With r2SCAN, we obtain for an O atom (bonded to 1 In and 3 Zn; 2.93 Å from the defect) at interstitial H (charge -1; as a hydroxyl; nearest metals Zn at 2.7 Å, In at 2.7 Å, Zn at 2.8 Å, Zn at 3.1 Å and Zn at 3.1 Å) in amorphous In-Zn oxide (In:Zn = 1:2) (remark: not checked against measurements; a learned potential made the glass; it may ionize in a larger cell; metals trap two of the electrons, and in HSE06 such forms are almost never as stable as charge +1; includes a lasting rearrangement of the glass; without the cell's charged background, about 0.2 eV higher per unit of positive charge; with the core hole its sign may differ) a ΔE$_{B}$(O 1s, initial state) with respect to the pristine-film O average of 0.15 eV and a ΔE$_{B}$(O 1s, initial state) with respect to the same site in the defect-free cell of -0.07 eV.

With r2SCAN, we obtain for an O atom (bonded to 1 In and 2 Ga; to 2 In and 2 Ga without the defect; 2.42 Å from the defect) at an O vacancy holding two H (charge 0; as two H on metals; the missing O was bonded to 3 In and 1 Ga; nearest metals In at 2.1 Å, Ga at 2.2 Å, In at 2.4 Å, In at 2.4 Å and Ga at 3.7 Å) in amorphous In-Ga-Zn oxide (In:Ga:Zn = 3:2:1) (remark: not checked against measurements; a learned potential made the glass; with the core hole its sign may differ) a ΔE$_{B}$(O 1s, initial state) with respect to the pristine-film O average of 0.18 eV and a ΔE$_{B}$(O 1s, initial state) with respect to the same site in the defect-free cell of -0.15 eV.

Calculations on an O atom (bonded to 2 In and 2 Zn; 3.92 Å from the defect) at an O vacancy holding one H (charge -1; as H on metal; the missing O was bonded to 3 In and 1 Zn; nearest metals In at 1.6 Å, In at 2.0 Å, Zn at 2.3 Å, In at 2.7 Å and In at 3.6 Å) in indium zinc oxide (amorphous, 1 In per 3 Zn) with r2SCAN (remark: not checked against measurements; a learned potential made the glass; it may ionize in a larger cell; metals trap two of the electrons, and in HSE06 such forms are almost never as stable as charge +1; without the cell's charged background, about 0.2 eV higher per unit of positive charge; with the core hole its sign may differ) yield a ΔE$_{B}$(O 1s, initial state) with respect to the pristine-film O average of -0.11 eV and a ΔE$_{B}$(O 1s, initial state) with respect to the same site in the defect-free cell of -0.27 eV.

Calculations on an O atom (bonded to 3 In; 2.66 Å from the defect) at interstitial H (charge +1; as a hydroxyl; nearest metals Zn at 2.5 Å, In at 2.6 Å, In at 2.6 Å, In at 3.0 Å and Zn at 3.2 Å) in indium zinc oxide (amorphous, 5 In per 1 Zn) with r2SCAN (remark: not checked against measurements; a learned potential made the glass; without the cell's charged background, about 0.2 eV higher per unit of positive charge; with the core hole its sign may differ) yield a ΔE$_{B}$(O 1s, initial state) with respect to the pristine-film O average of -0.04 eV and a ΔE$_{B}$(O 1s, initial state) with respect to the same site in the defect-free cell of 0.15 eV.

With r2SCAN, we obtain for an O atom (bonded to 2 Ga and 1 Zn; 3.73 Å from the defect) at an O vacancy (charge 0; the missing O was bonded to 3 Ga; nearest metals Ga at 1.5 Å, Ga at 1.6 Å, Ga at 2.1 Å, Ga at 3.6 Å and Ga at 3.7 Å) in amorphous Ga-Zn oxide (Ga:Zn = 5:1) (remark: not checked against measurements; a learned potential made the glass; with the core hole its sign may differ) a ΔE$_{B}$(O 1s, initial state) with respect to the pristine-film O average of -0.03 eV and a ΔE$_{B}$(O 1s, initial state) with respect to the same site in the defect-free cell of -0.03 eV.

With r2SCAN, we obtain for an O atom (bonded to 4 Zn; 2.91 Å from the defect) at an O vacancy holding two H (charge +2; as one H on metal and a hydroxyl; the missing O was bonded to 1 In, 1 Ga and 2 Zn; nearest metals Zn at 2.0 Å, Zn at 2.0 Å, In at 2.2 Å, Ga at 2.4 Å and Zn at 3.4 Å) in amorphous oxide with a metal composition of In:Ga:Zn = 1:1:2 (remark: not checked against measurements; a learned potential made the glass; without the cell's charged background, about 0.2 eV higher per unit of positive charge; with the core hole its sign may differ) a ΔE$_{B}$(O 1s, initial state) with respect to the pristine-film O average of -0.26 eV and a ΔE$_{B}$(O 1s, initial state) with respect to the same site in the defect-free cell of 0.12 eV.

Calculations on an O atom (bonded to 1 Ga and 2 Zn; to 1 Ga and 3 Zn without the defect; 3.00 Å from the defect) at an O vacancy with one H 2.5 Å away (charge -1; as H on metal; the missing O was bonded to 2 Ga and 2 Zn; the metals nearest to the vacant site are Zn at 1.6 Å, Ga at 2.1 Å, Ga at 2.2 Å, Zn at 2.4 Å and Ga at 3.6 Å) in gallium zinc oxide (amorphous, 2 Ga per 1 Zn) with r2SCAN (remark: not checked against measurements; a learned potential made the glass; metals trap two of the electrons; without the cell's charged background, about 0.2 eV higher per unit of positive charge; with the core hole its sign may differ) yield a ΔE$_{B}$(O 1s, initial state) with respect to the pristine-film O average of -0.46 eV and a ΔE$_{B}$(O 1s, initial state) with respect to the same site in the defect-free cell of -0.28 eV.

Calculations on an O atom (neighbours Ga at 1.87 Å (which has 4 O), Ga at 1.94 Å (6 O), Zn at 1.95 Å (4 O), Zn at 2.39 Å (5 O)) in amorphous oxide with a metal composition of In:Ga:Zn = 1:4:1 (pristine, quenched model 8) with r2SCAN (remark: not checked against measurements; a learned potential made the glass) yield a ΔE$_{B}$(O 1s, initial state) with respect to the pristine-film O average of -0.40 eV.

Calculations on an O atom (bonded to 3 In; 2.73 Å from the defect) at an O vacancy (charge +2; the missing O was bonded to 3 In and 1 Zn; nearest metals Zn at 2.0 Å, In at 2.4 Å, In at 2.5 Å, In at 2.6 Å and In at 3.3 Å) in indium zinc oxide (amorphous, 2 In per 1 Zn) with r2SCAN (remark: not checked against measurements; a learned potential made the glass; without the cell's charged background, about 0.2 eV higher per unit of positive charge; with the core hole its sign may differ) yield a ΔE$_{B}$(O 1s, initial state) with respect to the pristine-film O average of -0.35 eV and a ΔE$_{B}$(O 1s, initial state) with respect to the same site in the defect-free cell of 0.25 eV.

With r2SCAN, we obtain for an O atom (bonded to 2 In and 1 Ga; 3.02 Å from the defect) at an O vacancy holding one H (charge -1; as H on metal; the missing O was bonded to 3 In and 1 Ga; nearest metals Ga at 1.5 Å, In at 2.4 Å, In at 2.4 Å, In at 2.5 Å and Ga at 3.6 Å) in indium gallium oxide (amorphous, 1 In per 1 Ga) (remark: not checked against measurements; a learned potential made the glass; it may ionize in a larger cell; metals trap two of the electrons, and in HSE06 such forms are almost never as stable as charge +1; without the cell's charged background, about 0.2 eV higher per unit of positive charge; with the core hole its sign may differ) a ΔE$_{B}$(O 1s, initial state) with respect to the pristine-film O average of -0.21 eV and a ΔE$_{B}$(O 1s, initial state) with respect to the same site in the defect-free cell of 0.02 eV.

Calculations on an O atom (neighbours Zn at 1.89 Å (which has 3 O), In at 2.05 Å (5 O), In at 2.13 Å (5 O); H at 2.23 Å; 1.83 Å from the defect) at an O vacancy with one H 3.5 Å away (charge -1; as H on metal; the missing O was bonded to 1 In, 1 Ga and 1 Zn; the metals nearest to the vacant site are Zn at 1.7 Å, In at 1.9 Å, In at 2.4 Å, Zn at 3.3 Å and In at 3.4 Å) in amorphous oxide with a metal composition of In:Ga:Zn = 2:1:2 with r2SCAN (remark: not checked against measurements; a learned potential made the glass; it may ionize in a larger cell; metals trap two of the electrons, and in HSE06 such forms are almost never as stable as charge +1; without the cell's charged background, about 0.2 eV higher per unit of positive charge; with the core hole its sign may differ) yield a ΔE$_{B}$(O 1s, initial state) with respect to the pristine-film O average of -0.47 eV and a ΔE$_{B}$(O 1s, initial state) with respect to the same site in the defect-free cell of -0.67 eV.

With r2SCAN, we obtain for an O atom (bonded to 1 In, 1 Ga and 1 Zn; 3.99 Å from the defect) at an O vacancy (charge +2; the missing O was bonded to 2 In and 1 Ga; nearest metals In at 1.7 Å, Ga at 2.1 Å, In at 2.5 Å, Ga at 2.8 Å and Zn at 3.0 Å) in amorphous oxide with a metal composition of In:Ga:Zn = 2:3:1 (remark: not checked against measurements; a learned potential made the glass; includes a lasting rearrangement of the glass; without the cell's charged background, about 0.2 eV higher per unit of positive charge; with the core hole its sign may differ) a ΔE$_{B}$(O 1s, initial state) with respect to the pristine-film O average of -0.20 eV and a ΔE$_{B}$(O 1s, initial state) with respect to the same site in the defect-free cell of -0.14 eV.

Calculations on an O atom (bonded to 3 In and 1 Zn; 3.17 Å from the defect) at an O vacancy (charge +2; the missing O was bonded to 2 In and 1 Zn; nearest metals Zn at 1.9 Å, In at 2.2 Å, In at 2.3 Å, In at 3.2 Å and In at 3.5 Å) in amorphous oxide with a metal composition of In:Ga:Zn = 10:1:1 with r2SCAN (remark: not checked against measurements; a learned potential made the glass; without the cell's charged background, about 0.2 eV higher per unit of positive charge; with the core hole its sign may differ) yield a ΔE$_{B}$(O 1s, initial state) with respect to the pristine-film O average of 0.15 eV and a ΔE$_{B}$(O 1s, initial state) with respect to the same site in the defect-free cell of 0.45 eV.

Calculations on an O atom (bonded to 3 In and 1 Zn; 3.99 Å from the defect) at an O vacancy holding two H (charge +2; as one H on metal and a hydroxyl; the missing O was bonded to 1 In and 2 Zn; nearest metals Zn at 1.9 Å, Zn at 2.0 Å, In at 2.1 Å, In at 3.3 Å and Ga at 3.4 Å) in amorphous oxide with a metal composition of In:Ga:Zn = 3:1:2 with r2SCAN (remark: not checked against measurements; a learned potential made the glass; without the cell's charged background, about 0.2 eV higher per unit of positive charge; with the core hole its sign may differ) yield a ΔE$_{B}$(O 1s, initial state) with respect to the pristine-film O average of 0.25 eV and a ΔE$_{B}$(O 1s, initial state) with respect to the same site in the defect-free cell of 0.37 eV.

Calculations on an O atom (bonded to 2 Ga and 1 Zn; 2.91 Å from the defect) at an O vacancy holding one H (charge -1; as H on metal; the missing O was bonded to 2 In and 2 Zn; nearest metals Zn at 1.7 Å, In at 1.8 Å, Zn at 2.0 Å, In at 2.4 Å and In at 3.5 Å) in amorphous oxide with a metal composition of In:Ga:Zn = 2:1:3 with r2SCAN (remark: not checked against measurements; a learned potential made the glass; it may ionize in a larger cell; metals trap two of the electrons, and in HSE06 such forms are almost never as stable as charge +1; without the cell's charged background, about 0.2 eV higher per unit of positive charge; with the core hole its sign may differ) yield a ΔE$_{B}$(O 1s, initial state) with respect to the pristine-film O average of 0.09 eV and a ΔE$_{B}$(O 1s, initial state) with respect to the same site in the defect-free cell of 0.03 eV.

Calculations on an O atom (bonded to 3 Ga; 2.69 Å from the defect) at interstitial H (charge -1; as H on metal; nearest metals Ga at 1.6 Å, Ga at 1.8 Å, Ga at 2.9 Å, Ga at 3.1 Å and In at 3.2 Å) in amorphous In-Ga oxide (In:Ga = 1:2) with r2SCAN (remark: not checked against measurements; a learned potential made the glass; usually not the lowest form at this charge; includes a lasting rearrangement of the glass; without the cell's charged background, about 0.2 eV higher per unit of positive charge; with the core hole its sign may differ) yield a ΔE$_{B}$(O 1s, initial state) with respect to the pristine-film O average of 0.37 eV and a ΔE$_{B}$(O 1s, initial state) with respect to the same site in the defect-free cell of -0.20 eV.